Simulation summary

Calculations on an O atom (bonded to 2 In and 2 Ga; 3.82 Å from the defect) at interstitial H (charge -1; as a hydroxyl; nearest metals In at 2.6 Å, In at 2.7 Å, Ga at 2.8 Å, In at 2.8 Å and In at 3.0 Å) in non-crystalline InGaZnO4 formed by cooling at 270 kelvin per picosecond with r2SCAN (remark: such values missed their lab check; a learned potential made the glass; metals trap two of the electrons, and in HSE06 such forms are almost never as stable as charge +1; includes a lasting rearrangement of the glass) yield a ¹⁷O QCC (C_Q) of 3.43 MHz and an asymmetry parameter η of the electric field gradient tensor of 0.77.
Calculations on individual Mo atom on a free-standing 1H-WS2 monolayer in which O occupies one S site of the upper S plane (at its deepest site) with r²SCAN+rVV10 (remark: a lower state that displaces an atom of the sheet isn't counted) yield a Δz from the sheet mid-plane (positive upward) of -1.56 Å, an atoms-in-molecules (AIM) charge on Mo of 0.97 e, a Hirshfeld magnetic moment of Mo of 0.00 μ_B, a net spin magnetization of 0 μ_B, a minimum Mo–W separation of 2.21 Å and a minimum Mo–S separation of 2.27 Å.
Calculations on a freestanding Hf0.5Zr0.5O2 membrane with (111) faces and 2 cation layers, derived from the monoclinic P21/c polymorph (Hf and Zr in alternate planes, bare) with r²SCAN+rVV10 (remark: not checked against measurements) yield a layer-averaged cation Bader charge (cation layer 1 from the surface, mean of top and bottom) of 2.62 e.
With DD-r²SCAN, we obtain for the Ag_Si–H_i complex in Si-I (net spin 1 μB at charge -1 and 0 μB at charge -2) (remark: this level is far from its measurements) a (−/2−) charge transition level above the VBM of 1.14 eV and a (−/2−) charge transition level below the CBM of 0.01 eV.
With rev-vdW-DF2 with HSE06 band edges, we obtain for a Ge_Al center in ordered Sc0.125Al0.875N [Cm, No. 8] (an ordered alloy, on the 2a site with 4 N neighbours at a mean 1.91 Å, with the pure elements as reservoirs) (remark: not checked against measurements) a formation energy with the Fermi level at midgap of 2.87 eV and a most stable charge state with the Fermi level at midgap of 1 e.
With ωB97X-D3(BJ), we obtain for the metathesis reaction RhF6 + AlH3 → RhHF5 + AlH2F in the gas phase a length of the newly formed Al–F bond in the second product of 1.66 Å, a Mayer bond order between the newly bonded Al and F atoms in the second product of 1.08 and a Hirshfeld charge of the aluminum atom in the second product of 0.61 e.
Calculations on the etch step (*C)3Si(OH) + H2O(g) → (*C)2Si(OH)2 + *CH (H2O breaking the Si-C back bond) on OH-terminated 4H-SiC(0001) (one OH per surface Si atom) (0.98 nm² cell) with rev-vdW-DF2//r²SCAN+rVV10 (remark: not checked against measurements; on the hexagonally stacked one of this polytype's two terraces) yield a pre-reaction adsorption energy (negative = favorable) of -0.44 eV, a relative energy of the product (separated reactants = 0) of 1.90 eV and a reaction energy from separated reactants to product at the most favorable site found of 1.77 eV.
With scalar-relativistic r²SCAN, we obtain for an isolated neutral H–Ne atom pair (lowest electronic state found, head-on collision, by centre-of-mass energy) (remark: not checked against measurements) a distance of closest approach r0 at E = 1000 eV of 0.0886 Å.
With PBEsol on rescaled r²SCAN geometries, we obtain for a free-standing (100) nanofilm (thickness 1.79 nm) of NiSi2 [Fm-3m, No. 225] (13 atomic layers, both faces Si-terminated, 300 K, current along [001]) (remark: not checked against measurements) a ballistic conductance per unit width at E − EF = -0.2 eV of 14.9 G₀/nm, a ballistic conductance per unit width at E − EF = -0.1 eV of 15.0 G₀/nm, a ballistic conductance per unit width at E − EF = +0.1 eV of 14.9 G₀/nm and a ballistic conductance per unit width at E − EF = +0.2 eV of 14.8 G₀/nm.
With ωB97M-V/C-PCM//B3LYP-D4, we obtain for H2O2 + SiF(OH)2(OSiH3) → SiF(OH)2(OOH) + SiH3(OH) (in water) (undissociated molecules at 1 mol/L in pure water, no explicit solvent) (remark: checked against only a few measurements) a reaction Gibbs energy ΔrG at 25 °C of 33.8 kJ/mol.
Calculations on gadolinium-doped ZrO2, monoclinic P21/c polymorph, 6.25% cation-site substitution, 1.56% of O sites vacant as compensation (clamped to the polar phase's (001) plane at +1% biaxial strain, in its own lowest orientation, one quasi-random Zr30Gd2O63 cell) with r²SCAN+rVV10 (remark: not checked against measurements) yield an energy above the polar Pca2_1 film of -21.6 meV per formula unit.
With transition-state theory on rev-vdW-DF2//r²SCAN+rVV10, we obtain for the reaction Ru(tmm)(CO)3 → Ru(tmm)(CO)3* (between the inhibitors; Ru(tmm)(CO)3 = tricarbonyl(trimethylenemethane)ruthenium) at a full inhibitor layer of pivalic acid (bound by tBuCOOH → C5H9O2* + ½ H2; 3.8 per nm²), less one molecule per cell, on Ru(0001) (clean surface) (1.57 nm² cell, gas at 10 Pa) (remark: not checked against measurements; from a constrained structure, not a true saddle; the inhibitors move aside, over an unknown barrier; the top may be a constrained point on the way into the layer; with estimated vibrations) a decadic logarithm of the rate coefficient in s⁻¹ for reaction out of the adsorbed state at 250 °C of 4.7.
With r²SCAN+rVV10 with HSE06 band edges, we obtain for a Ge_As center in alpha-As2Te3 (on the 4i site with 6 Te neighbours at a mean 2.87 Å, in the growth that favours it most, with chemical potentials relative to the elements of -0.14 eV for Ge and -0.02 eV for As) (remark: not checked against measurements) a formation energy E_f of the defect with charge +1 for a Fermi level at the top of the valence band of 0.33 eV, a formation energy E_f of the defect with charge 0 for a Fermi level at the top of the valence band of 0.48 eV, a formation energy E_f of the defect with charge -1 for a Fermi level at the top of the valence band of 0.57 eV and a formation energy with the Fermi level at midgap of 0.19 eV.
With RPBE//rev-vdW-DF2, we obtain for Cu(111): cyclo[CH2CHCHCHCHCHCHCH]* → cyclo[CHCHCHCHCHCHCHCH]* + H* (remark: not checked against measurements) a reaction energy with each species adsorbed separately of -0.03 eV.
Calculations on gaseous RhCl4⁻ (triplet, anion of: rhodium tetrachloride) with ωB97X-D3(BJ) yield a Hirshfeld partial charge on rhodium of 0.37 e, a q_Hirshfeld per Cl atom of -0.34 e, a Hirshfeld spin population ρ_spin(Rh) of 1.49 and a Hirshfeld spin population on each Cl atom of 0.13.
Calculations on the etch step (*O)2SiF2 + CH3F(g) → (*O)SiF3 + *OCH3 (CH3F breaking the Si-O back bond) on a-SiO2 with a surface fluorine concentration of 4.1 at./nm² (at the Si that starts bonded to F at 1.56, F at 1.58, O at 1.60 and O at 1.61 Å, whose 1.61 Å bond breaks, 1.45 nm² cell) with rev-vdW-DF2//r²SCAN+rVV10 (remark: r2SCAN+rVV10 missed its lab check on barriers; one patch of a glass that a learned potential made; one site of one small amorphous model; the surface is metastable, as it has a lower form) yield an activation energy Ea with respect to the adsorbed reactant state of 2.29 eV, an ETS (relative to separated reactants) of 2.00 eV, a reverse barrier of 2.23 eV and a largest energy rise from any state to a later one on the reaction profile (overall barrier) of 2.29 eV.
With LC-ωPBE-D3(BJ)/SMD//B3LYP-D4 with no outer waters, we obtain for the aqueous conversion of [VO(C2HO4)(OH)(H2O)2]⁺ (distorted octahedral, singlet, ligand bound by 2 carboxyl O, protonated at carboxyl O) to [VO(C2HO4)(OH)(H2O)3]⁺ (octahedral, singlet, ligand bound by 1 carboxyl O, protonated at carboxyl O) (balanced by liquid water; ligand, in any protonation state: oxalate) (remark: not checked against measurements) a standard ΔG at 25 °C of 20.6 kJ/mol.
Calculations on an isolated neutral Cu–Pd atom pair (lowest electronic state found) with scalar-relativistic r²SCAN yield an E(HOMO) at a distance of 0.7 Å of -5.07 eV, an E(HOMO) at a distance of 0.8 Å of -5.06 eV, an E(HOMO) at a distance of 0.9 Å of -4.86 eV, an E(HOMO) at a distance of 1 Å of -4.57 eV, an E(HOMO) at a distance of 1.1 Å of -4.34 eV and an E(HOMO) at a distance of 1.2 Å of -4.17 eV.
With PBEsol, we obtain for zinc blende AlN doped with Zr on 12.5% of cation sites, charge-compensated by cation vacancies on 4.17% of cation sites (stress-free, one quasi-random Al40Zr6N48 cell) (remark: not checked against measurements) a ΔE relative to wurtzite of 83.2 meV per formula unit.
With RPBE//rev-vdW-DF2, we obtain for the reaction Al(acac)(CH3)2* → Al(acac)(CH3)* + CH3* on Al/Co-terminated CoAl(110) (acac: acetylacetonate) (remark: the program warned about an electronic state; the reactant is unbound in this method, so this means little) an activation energy from the adsorbed reactant of 0.19 eV.
With rev-vdW-DF2, we obtain for an ordered monolayer of the carboxylic acid C13H10O2 (R-COOH → RCOO* + H*, R = biphenyl-4-yl, H* on a surface anion) on bare anatase TiO2(101) slab (2.58 molecules per nm², 1 per cell) (remark: this kind of calculation missed its lab check) a height of the monolayer's topmost atom above that of the uncoated surface, excluding hydrogen atoms of 7.2 Å.
Calculations on B20 RhGe [P2_13, No. 198] (r2SCAN structure) with HSE06 yield a ρ₀λ product (constant mean free path approximation) of 79.7 ×10⁻¹⁶ Ω m².
With LC-ωPBE-D3(BJ)/SMD//B3LYP-D4 with no outer waters, we obtain for the aqueous conversion of [TaOCl(OH)3(H2O)]⁻ (distorted octahedral, singlet) to [TaOCl(OH)3]⁻ (square pyramidal, singlet) (balanced by liquid water) (remark: not checked against measurements) a standard ΔG at 25 °C of -0.7 kJ/mol.
With r2SCAN, we obtain for a Mo_Ti center in TiAlN2 [I4_1/amd, No. 141] (an ordered alloy) (remark: not checked against measurements) a dissolution energy of Mo with elemental bulk Mo and Ti as reference states of 2.97 eV.
With transition-state theory on r²SCAN+rVV10, we obtain for (dimethylamino)trimethylsilane adsorbed on amorphous Al2O3 with 7.2 × 10¹⁴ F atoms/cm² (1.11 nm² cell, gas at 10 Pa) (remark: not checked against measurements; one patch of a glass that a learned potential made; the slab has a lower form) a log10(θ) at adsorption-desorption equilibrium for the intact molecule, 250 °C, reactions ignored of 0.0.
Calculations on the aqueous cleavage of the Ge-S bond of Ge(OH)3-SGeH3 (a cluster model of sulfur-passivated germanium) by HF with H3O⁺ (3 further explicit waters, etchant at 1 mol/L, its parts already together, associative path) with LC-ωPBE-D3(BJ)/SMD//B3LYP-D4 (remark: this method missed its lab check; in ωB97M-V/SMD it lies below a neighboring minimum, so is no barrier from that side) yield a ΔG‡(TS1) vs. separated reactants (Ge–F formation + H transfer, 25 °C) of 50.0 kJ/mol and a ΔG‡ for Ge-S bond cleavage via TS3 measured from the separated reactants at 25 °C of 54.9 kJ/mol.
With r²SCAN on HSE06 geometries, we obtain for the N_O–Si_Hf complex in monoclinic HfO2 (charge +2, spin 1/2, on the O site with 3 Hf at a mean 2.08 Å, about C1 symmetry, nucleus: N with 1 O at 1.36 Å, 1 Si at 1.82 Å and 1 Hf at 2.22 Å, part of the defect and with the most spin) (remark: in a test radical the isotropic part was over 25% off the all-electron value) an a_iso(¹⁴N) of 61.7 MHz and a ¹⁴N anisotropic hyperfine constant b (A∥ = a + 2b) of 41.5 MHz.
With HSE06 on r²SCAN geometries, we obtain for an O atom (bonded to 2 In, 1 Ga and 1 Zn; 3.90 Å from the defect) at an O vacancy (charge +2; the missing O was bonded to 3 In and 1 Ga; nearest metals In at 2.1 Å, In at 2.5 Å, In at 2.5 Å, Ga at 2.8 Å and Ga at 3.7 Å) in a-InGaZnO (In:Ga:Zn = 3:2:1) (remark: such values missed their lab check; a learned potential made the glass) a ¹⁷O QCC (C_Q) of -2.79 MHz.
Calculations on an O atom (bonded to 1 In, 1 Ga and 1 Zn; 3.77 Å from the defect) at interstitial H (charge +1; as a hydroxyl; nearest metals Zn at 2.6 Å, In at 2.6 Å, In at 2.6 Å, Zn at 3.0 Å and Ga at 3.0 Å) in a-InGaZnO (In:Ga:Zn = 2:1:1) with LAK on r²SCAN geometries (remark: such values missed their lab check; a learned potential made the glass) yield a ¹⁷O QCC (C_Q) of 4.64 MHz.
Calculations on the reaction RuO4 → RuO3* + O* at a full inhibitor layer of isopropanol (bound by iPrOH → C3H7O* + ½ H2; 5.0 per nm²), less one molecule per cell, on clean TiN (100) facet (1.78 nm² cell, gas at 10 Pa) with transition-state theory on r²SCAN+rVV10 (remark: not checked against measurements; from a constrained structure, not a true saddle; its electronic state is in doubt; other bonds change too; with estimated vibrations) yield a log₁₀ of the net reaction rate per surface site (s⁻¹) at 150 °C, side reactions ignored of 4.3, a log₁₀ of the net reaction rate per surface site (s⁻¹) at 250 °C, side reactions ignored of 4.3 and a log₁₀ of the net reaction rate per surface site (s⁻¹) at 350 °C, side reactions ignored of 4.2.
Calculations on the reaction Si-O + NH3 → Si-NH2 + H-O of one molecule with one Si-O bond in methyl-terminated OSG (SiCOH) with Me/Si ≈ 0.67 (Si27C18O45H54 cell) (at one 1.63 Å bond picked as typical, with the attacked Si bonded to 3 O and 1 C, and the leaving O to 2 Si at an angle of 148° to the bond, with the molecule beside it, before it reacts) with r²SCAN+rVV10 (remark: the glass is a bond-switching model) yield a net Bader charge of the silicon atom under attack of 3.16 e, a Bader charge of the leaving oxygen of -1.64 e, a net Bader charge on the reacting molecule's N of -1.20 e and a transferred-H Bader charge of 0.41 e.
Calculations on the gas-phase dissociative electron attachment e⁻ + SnMe3F → SnMe2F + CH3⁻ with r²SCAN-D4//ωB97X-D3(BJ) (remark: not checked against measurements) yield a thermochemical threshold Eth(0 K) of 2.80 eV.